DFT results

HSE06 predicts that CaP4 (space group P21/c) has a high-frequency dielectric constant ε$_∞$ of 7.32, a RI of 2.71, a birefringence of 0.421, a below-bandgap Fresnel reflectance of 0.212 and an α$_e$ of 18.8 Å³ per formula unit.

r²SCAN gives CaZnO2 (space group Pna21) a high-frequency dielectric constant ε$_∞$ of 3.54, a lattice contribution to the permittivity ε$_{latt}$ of 5.28, a RI of 1.88, a birefringence of 0.031, a below-bandgap Fresnel reflectance of 0.094 and an α$_e$ of 6.19 Å³ per formula unit.

r²SCAN predicts that orthorhombic LaYO3 (space group Pnma) has a high-frequency dielectric constant ε$_∞$ of 4.25, a lattice contribution to the permittivity ε$_{latt}$ of 35.6, a RI of 2.06, a birefringence of 0.062, a below-bandgap Fresnel reflectance of 0.120 and an α$_e$ of 9.48 Å³ per formula unit.

r²SCAN gives rhombohedral InAsO$_3$ (space group R3m, No. 160) a high-frequency dielectric constant ε$_∞$ of 3.54, a lattice contribution to the permittivity ε$_{latt}$ of 3.70, a RI of 1.88, a birefringence of 0.052, a below-bandgap Fresnel reflectance of 0.093 and an α$_e$ of 8.52 Å³ per formula unit.

r²SCAN predicts that tetragonal BaSrZrO$_4$ (space group I4mm, No. 107) has a high-frequency dielectric constant ε$_∞$ of 4.03, a RI of 2.01, a birefringence of 0.031, a below-bandgap Fresnel reflectance of 0.112, an α$_e$ of 13.6 Å³ per formula unit and a highest polar LO phonon frequency of 688 cm-1.

HSE06 predicts that monoclinic Zn$_2$VIO$_7$ (space group Pc, No. 7) has a high-frequency dielectric constant ε$_∞$ of 3.98, a RI of 2.00, a birefringence of 0.151, a below-bandgap Fresnel reflectance of 0.110 and an α$_e$ of 17.0 Å³ per formula unit.

r²SCAN predicts that triclinic La$_4$Ti$_3$O$_{12}$ (space group P$\bar{1}$, No. 2) (remark: has imaginary modes) has a high-frequency dielectric constant ε$_∞$ of 5.31, a RI of 2.30, a birefringence of 0.101, a below-bandgap Fresnel reflectance of 0.156, an α$_e$ of 34.8 Å³ per formula unit and a highest polar LO phonon frequency of 735 cm-1.

HSE06 gives orthorhombic SrLuCuSe$_3$ (space group Cmcm, No. 63) a high-frequency dielectric constant ε$_∞$ of 6.36, a RI of 2.52, a birefringence of 0.145, a below-bandgap Fresnel reflectance of 0.187 and an α$_e$ of 21.8 Å³ per formula unit.